Ca1 P1 S1 Y1 (R3m, rhombohedral) by hybrid DFT (HSE06) => average volume per atom 23.3 Å³ per atom
TaTiSi2 (R-3m) by PET-OMat-S (machine-learned potential) => average volume per atom 16.8 Å³ per atom
Ag1 Au3 Pd4 Pt1 (Imm2, orthorhombic) by EAM (force field) => average volume per atom 15.7 Å³ per atom
Mo5 Ta1 (P-3m1, trigonal) by MACE-MPA-0 (machine-learned potential) => average volume per atom 16.1 Å³ per atom